## In4Au2Mg3 (C2/m, No. 12)
GGA-PBEsol results
density: 7.728 g/cm³
mean distance to the nearest neighbour: 2.764 Å
lattice constant a: 12.92 Å
lattice constant b: 4.303 Å
lattice constant c: 8.838 Å
β of the conventional cell: 125.9 °

## ordered W0.5Mo0.5SeTe, neutral W_{Mo} in a sheet, 36 atoms/cell
TM results
ionization potential: 5.0 eV